First-principles data

With r2SCAN on HSE06 geometries, we obtain for a Cl–H defect pair (Cl(C)–Hᵢ) in 4H-silicon carbide (polytype 4H, quasicubic (k) site of the C sublattice, defect charge +1, total spin 1/2, local symmetry ≈ C1) a total carbon spin population of 0.25 electrons, a total chlorine spin population of 0.02 electrons, a total hydrogen spin population of 0.00 electrons and a total silicon spin population of 0.73 electrons.